Computed values

[DD-PBE0 on HSE06 geometries] diamond cubic Si in Fd-3m, Zn on Si's site next to interstitial F, charge +1, spin 1, about Cs symmetry, nucleus: Si with 4 Si at 2.34 to 2.36 Å, 3.68 Å from the atom with the most spin (remark: the ground state is unsure; not fully relaxed; sensitive to the k-mesh; the isotropic part lacks core polarization): A_iso(²⁹Si) = -6.76 MHz, anisotropic ²⁹Si hyperfine constant b (A∥ = a + 2b) = -2.74 MHz